DFT results

formula & case & theory & remark & highest filled level relative to the polar Pca21 phase's (aligned at the anions) [eV] & lowest empty level relative to the polar Pca21 phase's (aligned at the anions) [eV] \\
\hline
ZrO$_{2}$:La,Ge (P21/c monoclinic), La on 12.5% and Ge on 6.25% of cation sites, compensating vacancies on 3.12% of O sites & zero stress, one Zr$_{26}$La$_{4}$Ge$_{2}$O$_{62}$ special quasirandom structure (SQS) & HSE06 on r2SCAN+rVV10 geometries & not checked against measurements; the polar phase is strongly distorted; a more distorted form of the stress-free polar phase is lower & 0.06 & 0.10 \\
antipolar orthorhombic (Pbca) HfO2 with Al on 6.25% of the cation sites and compensating vacancies on 1.56% of the O sites, with the dopants filling adjacent cation planes in turn, normal to the polar phase's c axis & stress-free, Hf30Al2O63 cell & HSE06 on r2SCAN+rVV10 geometries & not checked against measurements & -0.08 & 0.00 \\
nonpolar orthorhombic Pbcn polymorph of Hf$_{0.5}$Zr$_{0.5}$O$_{2}$ at an Sc cation fraction of 6.25% and a compensating O-vacancy site fraction of 1.56% & zero stress, one Hf$_{15}$Zr$_{15}$Sc$_{2}$O$_{63}$ special quasirandom structure (SQS) & HSE06 on r2SCAN+rVV10 geometries & not checked against measurements & -0.37 & -0.04 \\
antipolar orthorhombic (Pbca) Hf0.5Zr0.5O2 with Gd on 12.5% of the cation sites and compensating vacancies on 3.12% of the O sites & stress-free, one quasi-random Hf14Zr14Gd4O62 cell & HSE06 on r2SCAN+rVV10 geometries & not checked against measurements; 4f levels left out & -0.06 & -0.05 \\
antipolar Pbca phase of HfO$_{2}$ with Lu and Ta substituted on 3.12% and 3.12% of the cation sites, respectively & zero stress, one Hf$_{30}$LuTaO$_{64}$ special quasirandom structure (SQS) & HSE06 on r2SCAN+rVV10 geometries & not checked against measurements & -0.13 & -0.06 \\
monoclinic (P21/c) ZrO2 with In on 6.25% of the cation sites and Nb on 6.25% of the cation sites & stress-free, one quasi-random Zr28In2Nb2O64 cell & HSE06 on r2SCAN+rVV10 geometries & not checked against measurements & -0.01 & -0.10 \\
tetragonal (P42/nmc) Hf$_{0.5}$Zr$_{0.5}$O$_{2}$:Cd with Cd at a cation-site fraction of 3.12% and compensating V_O at an O-site fraction of 1.56% & zero stress, one Zr$_{16}$Hf$_{15}$CdO$_{63}$ special quasirandom structure (SQS) & HSE06 on r2SCAN+rVV10 geometries & not checked against measurements & -0.04 & 0.48 \\
monoclinic (P21/c) Hf0.5Zr0.5O2 with W on 12.5% of the cation sites and compensating vacancies on 6.25% of the cation sites & stress-free, one quasi-random Zr14Hf12W4O64 cell & HSE06 on r2SCAN+rVV10 geometries & not checked against measurements; the polar phase is strongly distorted & -0.11 & 0.15 \\